| compound | system | method | remark | saddle-point energy relative to the initial site, ZPE not included [eV] |
|---|---|---|---|---|
| F diffusion toward the bulk at the Si/Ti-terminated (131) face of TiSi$_{2}$ in the C54 phase | axes a < b < c, the most weakly bound atom of an adsorbed layer of 9.5 F atoms/nm² (7 per cell), with the others left on the surface, from its most stable site up to 2.15 Å deep to that 2.15 to 4.3 Å deep | rev-vdW-DF2 | not checked against measurements; metastable, as a structure with a displaced host atom lies over 1 eV lower; the saddle leads to a state with a displaced host atom; not the effective barrier, as the route passes a lower minimum that would trap the atom | 1.09 |